Al adatom on substrate-free graphene with a nanopore of four missing atoms (one C and its three nearest neighbours) (relaxed adsorption geometry) was studied in r²SCAN+rVV10, where its Bader charge of Al equals 0.83 e, its Hirshfeld moment of Al equals 0.00 μB, its net spin moment equals 0 μB and its shortest Al-C distance equals 2.35 Å. Within r²SCAN+rVV10, 3-atom Rh cluster on a free-standing MoS2 monolayer with 1/16 of the top-layer S atoms removed (lowest-energy structure lying parallel to the surface) is found to have a shortest Rh-Rh distance within the cluster of 2.41 Å, a shortest distance to a surface S atom of 2.30 Å, a net Bader charge on the cluster of 0.18 e, a net Hirshfeld spin moment on the cluster of 0.9 μB and an adhesion energy against the free cluster frozen in this shape (positive if bound) of 7.21 eV.